Calculated properties

compound; symmetry; system; method; surface energy per unit area [J/m²]
YZr2N3; I4/mmm; (110) surface; r2SCAN meta-GGA; 1.3
TiTe3(001) surface; P2_1/m; -; r²SCAN+rVV10; 0.2
CdZnTe2; P-4m2; (100) surface; r²SCAN+rVV10; 0.4
KHS3(10-2) surface; P2_1; -; r²SCAN+rVV10; 0.3
ordered Na0.5Li0.5VO3(100) surface; C2/c; -; r2SCAN meta-GGA; 0.5
NaGdTi2O6(110) surface; Pmn2_1; -; r²SCAN+U; 1.3
BaMgSi(001) surface; P4/nmm; -; r2SCAN meta-GGA; 0.3
ordered ZnSe0.5S0.5(11-20) surface; R3m; -; r2SCAN meta-GGA; 0.5